CuPt-ordered In₀.₅Al₀.₅P was studied in r2SCAN+rVV10, under hydrostatic pressure, where its bulk modulus under hydrostatic pressure equals 80 GPa. monoclinic caesium hydrogen sulphate (#4) was studied in r2SCAN+rVV10, under hydrostatic pressure, where its bulk modulus under hydrostatic pressure equals 21 GPa. monoclinic LiCaC₂N (#8) was studied in r2SCAN+rVV10, under hydrostatic pressure, where its bulk modulus under hydrostatic pressure equals 76 GPa. Within r2SCAN+rVV10, under hydrostatic pressure, orthorhombic NiPdPt₂S₄ (#65) is found to have a bulk modulus under hydrostatic pressure of 125 GPa. Within r2SCAN+rVV10, under hydrostatic pressure, tetragonal CuAl₄P₃S₂ (#119) is found to have a bulk modulus under hydrostatic pressure of 91 GPa. triclinic Na₂BF₃(BF₄)₂ (#1) was studied in r2SCAN, under hydrostatic pressure, where its bulk modulus under hydrostatic pressure equals 16 GPa. Within r2SCAN+rVV10, under hydrostatic pressure, orthorhombic Cs₂TiS₃ (#63) is found to have a bulk modulus under hydrostatic pressure of 29 GPa.